Calculated properties

Compound, Case, Method, Remark, IP [eV]
Bi2S3 (bismuth sulfide), "free-standing 2D crystal, both in-plane lattice constants changed by +2.4%", HSE06@PBE, -, 6.86
MgO (magnesium oxide), free-standing 2D crystal, LDA, -, 5.51
GeSe (germanium selenide), "free-standing 2D crystal, both in-plane lattice constants changed by +0.75%", HSEsol, -, 5.29
PbI2, sheet, LDA, -, 6.37
Zr2SSe3, free-standing 2D crystal, GGA-PBE, -, 5.61
HfSTe, free-standing 2D crystal, r²SCAN, -, 4.86
NiCl2 (nickel chloride), free-standing 2D crystal, TPSS, -, 6.82
Ga6Te3Se2S, "free-standing 2D crystal, both in-plane lattice constants changed by +3%", r2SCAN+D3(BJ), doubtful, 5.85